First-principles data

| compound | space group | case | functional | remark | result |
|---|---|---|---|---|---|
| Si$_{28}$B$_{6}$P$_{4}$O$_{75}$ glass (a borophosphosilicate with Si, B and P in the atomic proportions 14:3:2) | - | reaction B-O + CH3OH → B-OCH3 + H-O of one molecule with one B-O bond, at one 1.37 Å bond picked for a low transition state, with the attacked B bonded to 3 O, and the leaving O to 1 B and 1 Si at an angle of 125° to the bond, before the molecule comes | r²SCAN+rVV10 | the glass is a bond-switching model | q$_{Bader}$(attacked B) 2.41 e; partial charge (Bader) on the leaving O -1.62 e |
| hydroxylated monoclinic HfO$_{2}$($\bar{1}$11) surface bearing 2.3 terminal OH and 2.3 bridging OH per nm² | - | reaction O-H* + AlBr3 → O-AlBr2* + HBr (first ligand exchange), computational cell spanning 1.31 nm^2 | rev-vdW-DF2//r²SCAN+rVV10 | not checked against measurements | reaction energy from separated reactants to separated products at the most favorable site found -1.95 eV |
| RuAl | Pm$\bar{3}$m | random distribution of Ru on the Al sublattice, Mott two-current model, 6.1 in every 100 lattice sites, equivalent to 12% of Al sites, spins initialized ferromagnetically, lattice vibrations neglected, direction-averaged | PBEsol + Kubo-Greenwood | spin mixing could raise it | ρ$_{0}$ 46.9 micro-ohm cm; residual resistivity per unit defect concentration 7.6 μΩ cm per % of sites |
| Na/F co-doped BaTiO$_{3}$ perovskite (1 Na replacing Ba and 1 F replacing O per 8 f.u.) | - | most favorable arrangement found, cell and ions relaxed, space group P1, pseudo-cubic axes with a ≤ b ≤ c, monodomain fixed-strain response at 0 K | r²SCAN+rVV10 with PBEsol's Born charges and ε∞ | this method missed its lab check; functionals give different space groups; the cell is polar, so this may be a frozen ferroelectric's response; its force constants are noisier than usual | field-induced polarization along a at 1 MV/cm (softer sense) 20.44 μC cm⁻²; stored energy density ∫E dP from 0 to 1 MV/cm along a, in the softer sense 5.16 J/cm³ |